Computed values

Task: estimate the LAK result for ordered Mg0.4Zn0.6O (space group Imm2) (remark: doubtful: it includes the strain energy of another functional's geometry).
Answer: formation energy from the elements -2.24 eV per atom